Calculations on the aqueous cleavage of the Ta-O bond of TaO(OH)2-OTaO(OH)2 (a cluster model of Ta2O5) by acid hydrolysis with H3O⁺ (no further explicit waters, etchant at 1 mol/L, hydrolysis) with B3LYP-D4/C-PCM (remark: this method missed its lab check; the metal has fewer neighbors than in many solids, so may react far more easily than its film; the metal may hold too few waters; with so few waters the separated reactants lie too high, so the etchant seems too reactive; ωB97M-V's barriers on metals are below measured ones; forms with a further bridge, which can be much lower, were left out) yield a Gibbs energy change at 25 °C on going from the structure at the foot of the ωB97M-V barrier to the one at its top of 48.7 kJ mol⁻¹. With B3LYP-D4/C-PCM, we obtain for HO2⁻-mediated Ge–H bond oxidation of the SiGe model cluster GeH(SiH3)(OH)–H in aqueous solution (3 further explicit waters, etchant at 1 mol/L, multistep oxidation) (remark: this method missed its lab check; ωB97M-V's barriers for Ge and SiGe are far above those from measured etch rates) a Gibbs energy change at 25 °C on going from the structure at the foot of the ωB97M-V barrier to the one at its top of 101.4 kJ mol⁻¹. With B3LYP-D4/C-PCM, we obtain for Ge-Ge bond cleavage by F⁻ in the germanium cluster model GeF3-GeH3 in water (3 further explicit waters, etchant at 1 mol/L, associative path) (remark: this method missed its lab check; ωB97M-V's barriers for Ge and SiGe are far above those from measured etch rates) a Gibbs energy change at 25 °C on going from the structure at the foot of the ωB97M-V barrier to the one at its top of 167.7 kJ mol⁻¹. With B3LYP-D4/C-PCM, we obtain for the oxidation of the Si–Ge bond in the SiGe cluster model Si(OH)3-GeH3 by HO2⁻ in water (3 further explicit waters, etchant at 1 mol/L, multistep oxidation) (remark: this method missed its lab check; ωB97M-V's barriers for Ge and SiGe are far above those from measured etch rates) a Gibbs energy change at 25 °C on going from the structure at the foot of the ωB97M-V barrier to the one at its top of 42.4 kJ mol⁻¹. With B3LYP-D4/C-PCM, we obtain for the aqueous cleavage of the B-N bond of B(NH2)(OH)-NHB(NH2)2 (a cluster model of boron nitride) by F⁻ (3 further explicit waters, etchant at 1 mol/L, associative path) (remark: this method missed its lab check) a Gibbs energy change at 25 °C on going from the structure at the foot of the ωB97M-V barrier to the one at its top of 103.0 kJ mol⁻¹. With B3LYP-D4/C-PCM, we obtain for the aqueous cleavage of the Si-O bond of Si(OH)3-OSiH3 (a cluster model of SiO2) by water (helped by acetic acid) (3 further explicit waters, etchant at 1 mol/L, associative path) (remark: this method missed its lab check) a Gibbs energy change at 25 °C on going from the structure at the foot of the ωB97M-V barrier to the one at its top of 77.7 kJ mol⁻¹. Calculations on the aqueous cleavage of the Si-N bond of Si(NH2)2F-NHSiH3 (a cluster model of silicon nitride) by acetic acid (3 further explicit waters, etchant at 1 mol/L, associative path) with B3LYP-D4/C-PCM (remark: this method missed its lab check; probably overstates the barrier, as another protonated group would leave first; ωB97M-V's Si-N barriers are far below those from measured etch rates) yield a Gibbs energy change at 25 °C on going from the structure at the foot of the ωB97M-V barrier to the one at its top of 47.8 kJ mol⁻¹. With B3LYP-D4/C-PCM, we obtain for the aqueous cleavage of the Si-O bond of C6H18O3Si3 (SMILES C[Si]1(C)O[Si](C)(C)[O:2][Si:1](C)(C)O1, between its mapped atoms) by acid hydrolysis with H3O⁺ (3 further explicit waters, etchant at 1 mol/L, associative path) (remark: this method missed its lab check; probably too high, as the hydronium must stay beside the bond) a Gibbs energy change at 25 °C on going from the structure at the foot of the ωB97M-V barrier to the one at its top of 91.6 kJ mol⁻¹. Calculations on Ge-Si bond oxidation in an aqueous medium with H2O2 as the oxidizing agent (SiGe represented by a Ge(SiH3)(OH)2-SiH3 cluster) (1 further explicit water, etchant at 1 mol/L, multistep oxidation) with B3LYP-D4/C-PCM (remark: this method missed its lab check; ωB97M-V's barriers for Ge and SiGe are far above those from measured etch rates) yield a Gibbs energy change at 25 °C on going from the structure at the foot of the ωB97M-V barrier to the one at its top of 96.4 kJ mol⁻¹. With B3LYP-D4/C-PCM, we obtain for HF/H3O⁺-mediated cleavage of the Ti–N bond in aqueous solution (oxidised titanium nitride surface modelled as a Ti(OH)3-NH2 cluster) (3 further explicit waters, etchant at 1 mol/L, its parts already together, a path on which the metal first binds the new group) (remark: this method missed its lab check; the metal has fewer neighbors than in many solids, so may react far more easily than its film; the metal may hold too few waters; ωB97M-V's barriers on metals are below measured ones) a Gibbs energy change at 25 °C on going from the structure at the foot of the ωB97M-V barrier to the one at its top of 41.1 kJ mol⁻¹. With B3LYP-D4/C-PCM, we obtain for the splitting of the SiH(OH)-Si bond by OH⁻ at a (100)-type edge atom of a water-solvated ten-atom silicon cage with dangling bonds saturated by hydrogen (3 further explicit waters, etchant at 1 mol/L, associative path) (remark: this method missed its lab check) a Gibbs energy change at 25 °C on going from the structure at the foot of the ωB97M-V barrier to the one at its top of 72.4 kJ mol⁻¹. With B3LYP-D4/C-PCM, we obtain for the aqueous oxidation of the Si-As bond of SiH2(OH)-AsH2 (a cluster model of arsenic-doped silicon) by peracetic acid (3 further explicit waters, etchant at 1 mol/L, multistep oxidation) (remark: this method missed its lab check; B3LYP-D4 and ωB97M-V disagree, so the saddle may be misplaced) a Gibbs energy change at 25 °C on going from the structure at the foot of the ωB97M-V barrier to the one at its top of 57.2 kJ mol⁻¹. Calculations on the aqueous cleavage of the Si-Si bond of SiH3-SiH3 (a cluster model of silicon) by HO2⁻ (keeping its O-O bond) (3 further explicit waters, etchant at 1 mol/L, associative path) with B3LYP-D4/C-PCM (remark: this method missed its lab check) yield a Gibbs energy change at 25 °C on going from the structure at the foot of the ωB97M-V barrier to the one at its top of 67.4 kJ mol⁻¹. Calculations on the aqueous cleavage of the Si-N bond of Si(NHSiH3)2(OH)-NHSiH3 (a cluster model of silicon nitride) by H2PO4⁻ (3 further explicit waters, etchant at 1 mol/L, associative path) with B3LYP-D4/C-PCM (remark: this method missed its lab check; ωB97M-V's Si-N barriers are far below those from measured etch rates) yield a Gibbs energy change at 25 °C on going from the structure at the foot of the ωB97M-V barrier to the one at its top of 65.5 kJ mol⁻¹. Calculations on the aqueous cleavage of the Si-O bond of SiH(OSiH3)2-OSiH3 (a cluster model of hydrogen silsesquioxane) by acid hydrolysis with H3O⁺ (3 further explicit waters, etchant at 1 mol/L, associative path) with B3LYP-D4/C-PCM (remark: this method missed its lab check; probably too high, as the hydronium must stay beside the bond) yield a Gibbs energy change at 25 °C on going from the structure at the foot of the ωB97M-V barrier to the one at its top of 95.6 kJ mol⁻¹. Calculations on the aqueous cleavage of the Si-C bond of SiF3-CH3 (a cluster model of a low-k organosilicate) by F⁻ (3 further explicit waters, etchant at 1 mol/L, associative path) with B3LYP-D4/C-PCM (remark: this method missed its lab check) yield a Gibbs energy change at 25 °C on going from the structure at the foot of the ωB97M-V barrier to the one at its top of 140.1 kJ mol⁻¹.